Compound; Space group; Functional; Theoretical electronic band gap [eV]
MnSe4SnTl2; I-42m; DFT-HSE06; 1.0
C18H11ClN2S; P-1; r2SCAN+rVV10; 2.8
La2LiTe4; P21/m; r2SCAN+rVV10; 0.0
CuF4Ni; P21/c; DFT-HSE06; 4.5